Computed values

SF6 on unpassivated, bare W(110), 0.88 intact molecules per nm²
functional: r2SCAN+rVV10
remark: at best metastable, as a reacted form is lower in r2SCAN+rVV10
shortest nonbonded F···W distance between adsorbate F and surface W: 3.25 Å
largest change in S-F bond length on adsorption: 0.009 Å